Simulation summary

Zn2Cd2SeTe3 (R3m) | PBE | computed lowest direct bandgap 0.456 eV
LuGaAl2O6 (Cm) | PBEsol | average electron effective mass 0.34 m_0
AgCoRu2 (Pmmm) | PBEsol | net magnetization 0.3 Bohr magnetons per atom
MgCaTe2 (P3m1), +1.2% (0001) biaxial strain | PBEsol | computed energy gap 2.2 eV